According to r2SCAN+rVV10, initially clean anatase TiO2(101) after substitution of 3.4 O atoms per nm², each by 2 Cl (1.16 nm² cell) (remark: from a provisional projection) has a mean ICOHP of the intact back bonds to O before the modification (surface Ti bonded to 1 Cl of the added atoms) of -4.18 eV and a mean ICOHP of the intact back bonds to O after the modification (surface Ti bonded to 1 Cl of the added atoms) of -4.41 eV.
According to r2SCAN+rVV10, α-cristobalite SiO2(101) bearing 4.9 single silanols per nm², after substitution of 4.9 OH per nm² by Cl (1.63 nm² cell) (remark: from a provisional projection) has a mean ICOHP of the intact back bonds to O before the modification (surface Si bonded to 1 Cl of the added atoms) of -8.98 eV and a mean ICOHP of the intact back bonds to O after the modification (surface Si bonded to 1 Cl of the added atoms) of -8.83 eV.
At the r2SCAN+rVV10 level, initially bare monoclinic HfO2(-111), after adsorbing 5.3 HF per nm² (1.31 nm² cell) (remark: a rebuilt layer, which a real surface needn't reach; from a provisional projection) shows a mean ICOHP of the intact back bonds to O before the modification (surface Hf bonded to 1 F of the added atoms) of -4.41 eV and a mean ICOHP of the intact back bonds to O after the modification (surface Hf bonded to 1 F of the added atoms) of -4.48 eV.